Calculated properties

r2SCAN+rVV10 run on a shorted capacitor of polar (Pca21) Hf0.5Zr0.5O2 (111) between Ru(0001) electrodes, 4 cation planes thick, ordered alloy, hcp Ru strained to fit the film, abrupt single-domain model, polarization counted from cubic fluorite, at the interface that the polarization points away from (remark: not checked against measurements) finished: areal number density of film Hf to electrode Ru contacts = 15.5 per nm², min. contact length (film Hf to electrode Ru) = 3.00 Å, average Hf–Ru contact length (Hf in the film, Ru in the electrode) = 3.43 Å